| Compound | Symmetry | Theory | Result |
|---|---|---|---|
| Ca₇Ge₂NbN₉ | P2₁/m | HSE06 | theoretical energy gap 3.4 eV |
| C₁₈H₈Ag₃N₃O₃ | C2/c | r2SCAN+rVV10 | hole eff. mass (33° from [101]) 1.6 m₀; mh* (∥ b) 2.6 m₀; hole eff. mass (19° from [10−1]) 5.8 m₀ |
| KF·2H₂O | Pmc2₁ | r2SCAN+rVV10 shifted to the HSE06 gap | direct absorption edge (α = 1 μm⁻¹) 7.62 eV; theoretical absorption threshold measured from the band-gap energy 0.35 eV; direct absorption edge (α = 10 μm⁻¹) 8.81 eV; α_direct at λ = 589 nm 0.00 per μm; theoretical maximum power conversion efficiency of a 0.5 μm thick solar cell from direct absorption 0.0 % |
| Mg3ZrRh2 | Amm2 | r2SCAN | number of 4d electrons per zirconium atom in filled states 3.3; centroid of the occupied Zr 4d PDOS (EF = 0) -2.53 eV; number of 4d electrons per rhodium atom in filled states 8.6; centroid of the occupied Rh 4d PDOS (EF = 0) -2.90 eV |
| WCrFeAl | F-43m | r2SCAN | ε1 at 633 nm 15; ε2 at 633 nm 30 |
| Co₂IrPt | R-3m | r2SCAN | number of 3d electrons per cobalt atom in filled states 7.7; centroid of the occupied Co 3d PDOS (EF = 0) -2.69 eV; number of 5d electrons per iridium atom in filled states 8.0; centroid of the occupied Ir 5d PDOS (EF = 0) -3.58 eV; number of 5d electrons per platinum atom in filled states 9.0; centroid of the occupied Pt 5d PDOS (EF = 0) -4.11 eV |
| Mg(OH)F | Pnma | HSE06 | theoretical energy gap 6.9 eV |
| Au₃Zn₂ | Fdd2 | r2SCAN | C_abs/V of a small sphere in water (400–700 nm) 14 μm²/μm³; C_abs/V of a small sphere in water (700–1350 nm) 3.5 μm²/μm³ |